Computed values

Compound  Symmetry  Functional  Result
WMo  Cmmm  r²SCAN  square root of the a-axis mean-square displacement of W at 298 K 0.047 Å; r.m.s. amplitude of vibration of tungsten parallel to the b axis at 298 K 0.047 Å; square root of the c-axis mean-square displacement (MSD) of W at 298 K 0.048 Å; square root of the a-axis mean-square displacement of Mo at 298 K 0.049 Å; r.m.s. amplitude of vibration of molybdenum parallel to the b axis at 298 K 0.050 Å; square root of the c-axis mean-square displacement (MSD) of Mo at 298 K 0.049 Å
Bi2Si3O9  P63/m  r²SCAN  square root of the c-axis mean-square displacement (MSD) of Bi at 298 K 0.077 Å; rms displacement of Bi perpendicular to c at 298 K 0.083 Å; square root of the c-axis mean-square displacement (MSD) of Si at 298 K 0.080 Å; rms displacement of Si perpendicular to c at 298 K 0.067 Å; square root of the c-axis mean-square displacement (MSD) of O at 298 K 0.113 Å; rms displacement of O perpendicular to c at 298 K 0.096 Å
ZnScAlO4  Imma  r²SCAN  square root of the a-axis mean-square displacement of Zn at 298 K 0.067 Å; r.m.s. amplitude of vibration of zinc parallel to the b axis at 298 K 0.079 Å; square root of the c-axis mean-square displacement (MSD) of Zn at 298 K 0.070 Å; square root of the a-axis mean-square displacement of Sc at 298 K 0.069 Å; r.m.s. amplitude of vibration of scandium parallel to the b axis at 298 K 0.058 Å; square root of the c-axis mean-square displacement (MSD) of Sc at 298 K 0.067 Å
CaHfV2O8  I-4m2  r²SCAN  square root of the c-axis mean-square displacement (MSD) of Ca at 298 K 0.071 Å; rms displacement of Ca perpendicular to c at 298 K 0.075 Å; square root of the c-axis mean-square displacement (MSD) of Hf at 298 K 0.060 Å; rms displacement of Hf perpendicular to c at 298 K 0.069 Å; square root of the c-axis mean-square displacement (MSD) of V at 298 K 0.058 Å; rms displacement of V perpendicular to c at 298 K 0.069 Å
NdOF (neodymium oxyfluoride)  Pnma  r²SCAN  square root of the a-axis mean-square displacement of F at 298 K 0.112 Å; r.m.s. amplitude of vibration of fluorine parallel to the b axis at 298 K 0.126 Å; square root of the c-axis mean-square displacement (MSD) of F at 298 K 0.108 Å
BaMgBiF  P4/nmm  r2SCAN+rVV10  square root of the c-axis mean-square displacement (MSD) of F at 298 K 0.124 Å; rms displacement of F perpendicular to c at 298 K 0.118 Å
La2MgRuO6  R-3  r²SCAN  square root of the c-axis mean-square displacement (MSD) of O at 298 K 0.103 Å; rms displacement of O perpendicular to c at 298 K 0.088 Å
orthorhombic zirconium molybdate  -  r²SCAN  square root of the a-axis mean-square displacement of O at 298 K 0.150 Å; r.m.s. amplitude of vibration of oxygen parallel to the b axis at 298 K 0.144 Å; square root of the c-axis mean-square displacement (MSD) of O at 298 K 0.148 Å
Cu2ZnTiS4  I-42m  r²SCAN  square root of the c-axis mean-square displacement (MSD) of Cu at 298 K 0.137 Å; rms displacement of Cu perpendicular to c at 298 K 0.125 Å; square root of the c-axis mean-square displacement (MSD) of Zn at 298 K 0.116 Å; rms displacement of Zn perpendicular to c at 298 K 0.117 Å; square root of the c-axis mean-square displacement (MSD) of Ti at 298 K 0.096 Å; rms displacement of Ti perpendicular to c at 298 K 0.093 Å
terlinguaite (Hg2OCl)  -  r²SCAN  square root of the a-axis mean-square displacement of Cl at 298 K 0.126 Å; r.m.s. amplitude of vibration of chlorine parallel to the b axis at 298 K 0.173 Å; square root of the c-axis mean-square displacement (MSD) of Cl at 298 K 0.123 Å
VSiF6  R-3  r2SCAN+U  square root of the c-axis mean-square displacement (MSD) of V at 298 K 0.078 Å; rms displacement of V perpendicular to c at 298 K 0.082 Å; square root of the c-axis mean-square displacement (MSD) of Si at 298 K 0.075 Å; rms displacement of Si perpendicular to c at 298 K 0.079 Å; square root of the c-axis mean-square displacement (MSD) of F at 298 K 0.108 Å; rms displacement of F perpendicular to c at 298 K 0.106 Å
LuYO2(O2)  Cm  r²SCAN  square root of the a-axis mean-square displacement of O at 298 K 0.071 Å; r.m.s. amplitude of vibration of oxygen parallel to the b axis at 298 K 0.076 Å; square root of the c-axis mean-square displacement (MSD) of O at 298 K 0.075 Å
Ca4VF10  C2/m  r2SCAN+U  square root of the a-axis mean-square displacement of F at 298 K 0.097 Å; r.m.s. amplitude of vibration of fluorine parallel to the b axis at 298 K 0.097 Å; square root of the c-axis mean-square displacement (MSD) of F at 298 K 0.093 Å
CsGdCdTe3  Cmcm  r2SCAN+rVV10  square root of the a-axis mean-square displacement of Cd at 298 K 0.128 Å; r.m.s. amplitude of vibration of cadmium parallel to the b axis at 298 K 0.154 Å; square root of the c-axis mean-square displacement (MSD) of Cd at 298 K 0.118 Å; square root of the a-axis mean-square displacement of Te at 298 K 0.115 Å; r.m.s. amplitude of vibration of tellurium parallel to the b axis at 298 K 0.127 Å; square root of the c-axis mean-square displacement (MSD) of Te at 298 K 0.116 Å
Al5C3N  P63/mmc  r²SCAN  square root of the c-axis mean-square displacement (MSD) of Al at 298 K 0.070 Å; rms displacement of Al perpendicular to c at 298 K 0.063 Å; square root of the c-axis mean-square displacement (MSD) of C at 298 K 0.066 Å; rms displacement of C perpendicular to c at 298 K 0.061 Å; square root of the c-axis mean-square displacement (MSD) of N at 298 K 0.056 Å; rms displacement of N perpendicular to c at 298 K 0.060 Å
NaCuMnSe2  P3m1  r²SCAN  square root of the c-axis mean-square displacement (MSD) of Se at 298 K 0.116 Å; rms displacement of Se perpendicular to c at 298 K 0.109 Å
WRu3  P63/mmc  r²SCAN  square root of the c-axis mean-square displacement (MSD) of W at 298 K 0.063 Å; rms displacement of W perpendicular to c at 298 K 0.055 Å; square root of the c-axis mean-square displacement (MSD) of Ru at 298 K 0.056 Å; rms displacement of Ru perpendicular to c at 298 K 0.051 Å
KCo(HCO2)3 (potassium cobalt formate)  C2/c  r2SCAN+U  square root of the a-axis mean-square displacement of K at 298 K 0.140 Å; r.m.s. amplitude of vibration of potassium parallel to the b axis at 298 K 0.123 Å; square root of the c-axis mean-square displacement (MSD) of K at 298 K 0.153 Å; square root of the a-axis mean-square displacement of Co at 298 K 0.108 Å; r.m.s. amplitude of vibration of cobalt parallel to the b axis at 298 K 0.103 Å; square root of the c-axis mean-square displacement (MSD) of Co at 298 K 0.112 Å
BaBe2Si2O7  Pmn21  r²SCAN  square root of the a-axis mean-square displacement of Si at 298 K 0.060 Å; r.m.s. amplitude of vibration of silicon parallel to the b axis at 298 K 0.061 Å; square root of the c-axis mean-square displacement (MSD) of Si at 298 K 0.062 Å; square root of the a-axis mean-square displacement of O at 298 K 0.077 Å; r.m.s. amplitude of vibration of oxygen parallel to the b axis at 298 K 0.081 Å; square root of the c-axis mean-square displacement (MSD) of O at 298 K 0.079 Å
Sn(PO4)F  Pnma  r²SCAN  square root of the a-axis mean-square displacement of Sn at 298 K 0.066 Å; r.m.s. amplitude of vibration of tin parallel to the b axis at 298 K 0.064 Å; square root of the c-axis mean-square displacement (MSD) of Sn at 298 K 0.080 Å; square root of the a-axis mean-square displacement of P at 298 K 0.083 Å; r.m.s. amplitude of vibration of phosphorus parallel to the b axis at 298 K 0.064 Å; square root of the c-axis mean-square displacement (MSD) of P at 298 K 0.072 Å
SrTi(BO3)2  R-3  r²SCAN  square root of the c-axis mean-square displacement (MSD) of O at 298 K 0.107 Å; rms displacement of O perpendicular to c at 298 K 0.083 Å
NaInO2 (sodium indate)  R-3m  r²SCAN  square root of the c-axis mean-square displacement (MSD) of Na at 298 K 0.091 Å; rms displacement of Na perpendicular to c at 298 K 0.103 Å; square root of the c-axis mean-square displacement (MSD) of In at 298 K 0.075 Å; rms displacement of In perpendicular to c at 298 K 0.059 Å; square root of the c-axis mean-square displacement (MSD) of O at 298 K 0.079 Å; rms displacement of O perpendicular to c at 298 K 0.074 Å
LiBr·H2O  Cmcm  r²SCAN  square root of the a-axis mean-square displacement of Li at 298 K 0.226 Å; r.m.s. amplitude of vibration of lithium parallel to the b axis at 298 K 0.172 Å; square root of the c-axis mean-square displacement (MSD) of Li at 298 K 0.171 Å; square root of the a-axis mean-square displacement of O at 298 K 0.138 Å; r.m.s. amplitude of vibration of oxygen parallel to the b axis at 298 K 0.141 Å; square root of the c-axis mean-square displacement (MSD) of O at 298 K 0.134 Å
Sr4SeS3  P4/mmm  r2SCAN+rVV10  square root of the c-axis mean-square displacement (MSD) of Sr at 298 K 0.092 Å; rms displacement of Sr perpendicular to c at 298 K 0.093 Å; square root of the c-axis mean-square displacement (MSD) of Se at 298 K 0.093 Å; rms displacement of Se perpendicular to c at 298 K 0.089 Å; square root of the c-axis mean-square displacement (MSD) of S at 298 K 0.093 Å; rms displacement of S perpendicular to c at 298 K 0.095 Å
Ag2Sc2TiS6  P-31m  r²SCAN  square root of the c-axis mean-square displacement (MSD) of S at 298 K 0.097 Å; rms displacement of S perpendicular to c at 298 K 0.090 Å
FeB4O7  P21/m  r2SCAN+U  square root of the a-axis mean-square displacement of Fe at 298 K 0.066 Å; r.m.s. amplitude of vibration of iron parallel to the b axis at 298 K 0.064 Å; square root of the c-axis mean-square displacement (MSD) of Fe at 298 K 0.068 Å; square root of the a-axis mean-square displacement of B at 298 K 0.059 Å; r.m.s. amplitude of vibration of boron parallel to the b axis at 298 K 0.058 Å; square root of the c-axis mean-square displacement (MSD) of B at 298 K 0.059 Å
Sr5TeSe4  I4/m  r2SCAN+rVV10  square root of the c-axis mean-square displacement (MSD) of Sr at 298 K 0.101 Å; rms displacement of Sr perpendicular to c at 298 K 0.101 Å; square root of the c-axis mean-square displacement (MSD) of Te at 298 K 0.091 Å; rms displacement of Te perpendicular to c at 298 K 0.099 Å; square root of the c-axis mean-square displacement (MSD) of Se at 298 K 0.101 Å; rms displacement of Se perpendicular to c at 298 K 0.098 Å
InS (indium monosulfide)  Pnnm  r²SCAN  square root of the a-axis mean-square displacement of In at 298 K 0.135 Å; r.m.s. amplitude of vibration of indium parallel to the b axis at 298 K 0.100 Å; square root of the c-axis mean-square displacement (MSD) of In at 298 K 0.111 Å; square root of the a-axis mean-square displacement of S at 298 K 0.127 Å; r.m.s. amplitude of vibration of sulfur parallel to the b axis at 298 K 0.101 Å; square root of the c-axis mean-square displacement (MSD) of S at 298 K 0.105 Å
Sr6CuRu2O12  C2/m  r²SCAN  square root of the a-axis mean-square displacement of Ru at 298 K 0.057 Å; r.m.s. amplitude of vibration of ruthenium parallel to the b axis at 298 K 0.061 Å; square root of the c-axis mean-square displacement (MSD) of Ru at 298 K 0.060 Å; square root of the a-axis mean-square displacement of O at 298 K 0.102 Å; r.m.s. amplitude of vibration of oxygen parallel to the b axis at 298 K 0.103 Å; square root of the c-axis mean-square displacement (MSD) of O at 298 K 0.095 Å
La2TeI2  R-3m  r2SCAN+rVV10  square root of the c-axis mean-square displacement (MSD) of La at 298 K 0.125 Å; rms displacement of La perpendicular to c at 298 K 0.129 Å; square root of the c-axis mean-square displacement (MSD) of Te at 298 K 0.130 Å; rms displacement of Te perpendicular to c at 298 K 0.118 Å; square root of the c-axis mean-square displacement (MSD) of I at 298 K 0.128 Å; rms displacement of I perpendicular to c at 298 K 0.143 Å
ScBe5  P6/mmm  r²SCAN  square root of the c-axis mean-square displacement (MSD) of Sc at 298 K 0.072 Å; rms displacement of Sc perpendicular to c at 298 K 0.065 Å; square root of the c-axis mean-square displacement (MSD) of Be at 298 K 0.071 Å; rms displacement of Be perpendicular to c at 298 K 0.080 Å
Ba2WN3  P-1  r²SCAN  square root of the a-axis mean-square displacement of Ba at 298 K 0.105 Å; r.m.s. amplitude of vibration of barium parallel to the b axis at 298 K 0.093 Å; square root of the c-axis mean-square displacement (MSD) of Ba at 298 K 0.098 Å; square root of the a-axis mean-square displacement of W at 298 K 0.076 Å; r.m.s. amplitude of vibration of tungsten parallel to the b axis at 298 K 0.074 Å; square root of the c-axis mean-square displacement (MSD) of W at 298 K 0.073 Å